ωB97M-V/C-PCM//B3LYP-D4 run on Si–Si bond breaking by HF attack on SiH(SiH3)2-SiH3 in water (cluster model for Si), no explicit water beyond the model, etchant concentration 1 mol·L⁻¹, direct mechanism, no adduct formed (remark: this method missed its lab check) finished: activation free energy at 25 °C (largest rise from the reactants or any earlier minimum) = 191.3 kJ mol⁻¹, per-bond log10 TST rate (rate in s⁻¹) for 1 M etchant at T = 25 °C = -20.7
PBE0-D3(BJ)/SMD//B3LYP-D4 run on Si–N acid hydrolysis with H3O⁺(aq) at SiF2-NH in cyclo-SiF2NH(SiH2NH)3 (Si3N4 cluster model), associative attack at 1 molar etchant, with 3 more water molecules included explicitly (remark: this method missed its lab check; ωB97M-V's Si-N barriers are far below those from measured etch rates) finished: activation free energy at 25 °C (largest rise from the reactants or any earlier minimum) = 51.7 kJ mol⁻¹, per-bond log10 TST rate (rate in s⁻¹) for 1 M etchant at T = 25 °C = 3.7
ωB97M-V/C-PCM//B3LYP-D4 run on hydrolytic cleavage of the aluminum–antimony bond of the AlSb model compound AlCl2(H2O)-SbH2 by H3O⁺ in aqueous acid, extra explicit H2O: 3, etchant: 1 mol/L, reaction type: hydrolysis (remark: this method missed its lab check; the metal has fewer neighbors than in many solids, so may react far more easily than its film; the metal may hold too few waters; ωB97M-V's barriers on metals are below measured ones) finished: activation free energy at 25 °C (largest rise from the reactants or any earlier minimum) = 32.1 kJ mol⁻¹, per-bond log10 TST rate (rate in s⁻¹) for 1 M etchant at T = 25 °C = 7.2
DLPNO-CCSD(T)/CBS//B3LYP-D4 plus ωB97M-V/SMD solvation run on splitting of the silicon model compound SiF3-SiH2OH at the Si-Si bond by the F⁻ anion in water, associative attack at 1 molar etchant, with 3 more water molecules included explicitly (remark: this method missed its lab check) finished: activation free energy at 25 °C (largest rise from the reactants or any earlier minimum) = 91.1 kJ mol⁻¹, per-bond log10 TST rate (rate in s⁻¹) for 1 M etchant at T = 25 °C = -3.2
LC-ωPBE-D3(BJ)/SMD//B3LYP-D4 run on the aqueous cleavage of the Si-Si bond of SiH(SiH3)2-SiH3 (a cluster model of silicon) by F⁻, 3 further explicit waters, etchant at 1 mol/L, associative path (remark: this method missed its lab check) finished: activation free energy at 25 °C (largest rise from the reactants or any earlier minimum) = 131.1 kJ mol⁻¹, per-bond log10 TST rate (rate in s⁻¹) for 1 M etchant at T = 25 °C = -10.2
DLPNO-CCSD(T)/CBS//B3LYP-D4 plus ωB97M-V/SMD solvation run on Ge-H bond oxidation of GeH3-H by H2O2/HF in water, 3 additional explicit water molecules, 1 M preassociated etchant, single-step oxidation (remark: this method missed its lab check; B3LYP-D4 and ωB97M-V disagree, so the saddle may be misplaced; ωB97M-V's barriers for Ge and SiGe are far above those from measured etch rates) finished: activation free energy at 25 °C (largest rise from the reactants or any earlier minimum) = 135.6 kJ mol⁻¹, lg(k/s⁻¹) per bond from Eyring theory at 25 °C and c(preassociated etchant) = 1 mol/L = -11.0
LC-ωPBE-D3(BJ)/SMD//B3LYP-D4 run on aq. ClO⁻ oxidation of SiH(OH)2-GeH3 (Si-Ge bond, cluster model for SiGe), 1 M etchant plus 3 more explicit water molecules, one-step oxidation channel, not the lowest channel identified (remark: this method missed its lab check; only the oxidant's O transfer was searched, and its Cl transfer may be much faster; ωB97M-V's barriers for Ge and SiGe are far above those from measured etch rates) finished: activation free energy at 25 °C (largest rise from the reactants or any earlier minimum) = 45.0 kJ mol⁻¹
ωB97M-V/C-PCM//B3LYP-D4 run on HF2⁻-mediated scission of the B–N bond in B(NH2)2–NHB(NH2)2 in water (boron nitride cluster model), associative attack at 1 molar etchant, with 3 more water molecules included explicitly (remark: this method missed its lab check) finished: activation free energy at 25 °C (largest rise from the reactants or any earlier minimum) = 78.1 kJ mol⁻¹, per-bond log10 TST rate (rate in s⁻¹) for 1 M etchant at T = 25 °C = -0.9
PBE0-D3(BJ)/SMD//B3LYP-D4 run on Si–N bond rupture upon HF attack on the silicon nitride model compound SiF3-NHSiF3 in aqueous media, 1 M etchant, 3 more waters treated explicitly, associative channel, distinct from the lowest-lying path found (remark: this method missed its lab check; ωB97M-V's Si-N barriers are far below those from measured etch rates) finished: activation free energy at 25 °C (largest rise from the reactants or any earlier minimum) = 28.9 kJ mol⁻¹
ωB97M-V/SMD//B3LYP-D4 run on aqueous scission of the zirconium–oxygen bond in ZrF3-OZr(OH)3 (a molecular model for ZrO2) by HF in the presence of H3O⁺, 1 M preassembled etchant plus 3 more explicit water molecules, initial binding of the incoming ligand at the metal, not the lowest channel identified (remark: this method missed its lab check; the metal has fewer neighbors than in many solids, so may react far more easily than its film; the metal may hold too few waters; ωB97M-V's barriers on metals are below measured ones; forms with a further bridge, which can be much lower, were left out) finished: activation free energy at 25 °C (largest rise from the reactants or any earlier minimum) = 40.7 kJ mol⁻¹
PBE0-D3(BJ)/SMD//B3LYP-D4 run on F⁻ attack on a Si(OH)F2-OSiH3 cluster representing SiO2 with Si–O bond rupture in aqueous medium, 1 M etchant, 4 more waters treated explicitly, associative channel, distinct from the lowest-lying path found (remark: this method missed its lab check; the vibrations don't confirm a saddle) finished: activation free energy at 25 °C (largest rise from the reactants or any earlier minimum) = 62.6 kJ mol⁻¹
r²SCAN-D4/SMD//B3LYP-D4 run on aqueous Si(CH2SiH3)(OH)2-NHSiH3 + H2F3⁻ reaction (Si–N cleavage, SiCN cluster model), associative attack at 1 molar etchant, with 3 more water molecules included explicitly (remark: this method missed its lab check; ωB97M-V's Si-N barriers are far below those from measured etch rates) finished: activation free energy at 25 °C (largest rise from the reactants or any earlier minimum) = 46.0 kJ mol⁻¹, per-bond log10 TST rate (rate in s⁻¹) for 1 M etchant at T = 25 °C = 4.7
ωB97M-V/SMD//B3LYP-D4 run on aqueous-phase Ge–Ge cleavage reaction of Ge(GeH3)(OH)2-GeH3 (a cluster model for Ge) with HF, direct reaction in 1 M etchant without forming an adduct, 2 extra explicit solvent waters (remark: this method missed its lab check; ωB97M-V's barriers for Ge and SiGe are far above those from measured etch rates) finished: activation free energy at 25 °C (largest rise from the reactants or any earlier minimum) = 137.7 kJ mol⁻¹, per-bond log10 TST rate (rate in s⁻¹) for 1 M etchant at T = 25 °C = -11.3, log_10 of the per-bond second-order Eyring rate constant (M⁻¹ s⁻¹) at 25 °C in the dilute limit = -11.3
LC-ωPBE-D3(BJ)/SMD//B3LYP-D4 run on aqueous-phase scission of the silicon–oxygen bond in Si(OH)2F-OSiH3 (a molecular model for SiO2) by HF, 1 M etchant, 4 more waters treated explicitly, associative channel, distinct from the lowest-lying path found (remark: this method missed its lab check) finished: activation free energy at 25 °C (largest rise from the reactants or any earlier minimum) = 51.9 kJ mol⁻¹
ωB97M-V/C-PCM//B3LYP-D4 run on aqueous-phase hydrolysis of the Al-N linkage by water in the AlCl2(H2O)-NHAl(OH)2(H2O) cluster representing AlN, hydrolysis in pure water, 3 additional explicit water molecules (remark: this method missed its lab check; the metal has fewer neighbors than in many solids, so may react far more easily than its film; the metal may hold too few waters; ωB97M-V's barriers on metals are below measured ones; forms with a further bridge, which can be much lower, were left out) finished: activation free energy at 25 °C (largest rise from the reactants or any earlier minimum) = 67.2 kJ mol⁻¹, log10 of the Eyring rate constant per bond (s⁻¹) in pure water at 25 °C = 1.0
LC-ωPBE-D3(BJ)/SMD//B3LYP-D4 run on aqueous SiF3-NHBH2 + OH⁻ reaction (Si–N cleavage, SiBN cluster model), 1 M etchant, 3 more waters treated explicitly, associative channel, distinct from the lowest-lying path found (remark: this method missed its lab check; ωB97M-V's Si-N barriers are far below those from measured etch rates) finished: activation free energy at 25 °C (largest rise from the reactants or any earlier minimum) = 93.6 kJ mol⁻¹